Simulation summary

Task: estimate the PBE0-D3(BJ) result for the gas-phase reaction Ti(iPr)(OMe)3 → Ti(OMe)3 + iPr.
Answer: Ti-C bond length to the leaving ligand in the reactant 2.085 Å, Σ(Wiberg-Mayer bond orders) to the leaving ligand 0.82, relaxed force constant of the cleaved bond, before cleavage 187 N/m, net charge on the dissociating ligand in the undissociated reactant from Bader analysis -0.42 e and vertical bond dissociation energy, electronic energy only 259 kJ mol⁻¹

Task: estimate the ωB97M-V//ωB97X-D3(BJ) result for the dipolar dissociation (DD) channel e⁻ + SbF<sub>2</sub>Cl → F⁻ + [SbFCl]⁺ + e⁻ (gas phase) (remark: not checked against measurements).
Answer: reaction threshold energy from thermochemistry at 0 K 9.89 eV